compound  space group  case  functional  remark  ¹⁷O A-tensor eigenvalue of smallest magnitude [MHz]  intermediate-magnitude principal value of the ¹⁷O hyperfine tensor [MHz]  ¹⁷O principal hyperfine coupling constant (largest in magnitude) [MHz]  A_iso^core(¹⁷O) [MHz]
ordered Hf0.5Zr0.5O2  Pc  substitutional Si impurity at the Hf site adjacent to a native O interstitial (Si_Hf–O_i), polar orthorhombic phase, Hf and Zr in alternate (001) planes, charge +1, spin 1/2, about C1 symmetry, nucleus: O with 2 Zr at 2.11 to 2.29 Å and 2 Hf at 2.16 to 2.27 Å, 3.51 Å from the atom with the most spin  HSE06 hybrid DFT  this charge is never the stable one  -2.51  -2.54  -15.8  3.55
β-Ga2O3  C2/m  Rh on Ga's site, charge +1, spin 1/2, on the Ga site with 6 O at a mean 2.00 Å, about Cs symmetry, nucleus: O with 3 Ga at 1.90 to 2.13 Å and 1 Rh at 1.98 Å, 1.98 Å from the atom with the most spin  HSE06 hybrid DFT  -  2.42  5.83  -12.1  2.07
m-ZrO2  -  substitutional Si impurity at the Zr site adjacent to a native O interstitial (Si_Zr–O_i), charge -1, spin 1/2, about C1 symmetry, nucleus: O with 4 Zr at 2.15 to 2.26 Å and 1 O at 2.37 Å, 3.95 Å from the atom with the most spin  HSE06 hybrid DFT  this charge is never the stable one  -2.25  -2.45  -10.3  1.97
alpha-quartz SiO2  -  substitutional S impurity at the O site adjacent to interstitial Cu (S_O–Cu_i), charge 0, spin 1/2, about C1 symmetry, nucleus: O with 2 Si at 1.64 Å and 1 Cu at 2.15 Å, 2.15 Å from the atom with the most spin  HSE06 hybrid DFT  this charge is never the stable one  -9.07  -9.34  -13.5  0.62